formula; system; theory; isotropic ¹¹B hyperfine coupling constant [MHz]; ¹¹B anisotropic hyperfine constant b (A∥ = a + 2b) [MHz]; ¹¹B quadrupolar coupling constant CQ [MHz]; ∫(ρ↑ − ρ↓) dV over the atom's Voronoi cell [electrons]
h-BN; complex formed by substitutional beryllium on the boron site and a missing nitrogen atom, at the measured lattice, charge -1, spin 1/2, about C2v symmetry, nucleus: B with 2 N at 1.47 to 1.52 Å, with the most spin, mean of 2 alike; DD-PBE0 on HSE06 geometries; 13.2; 17.0; 1.90; 0.293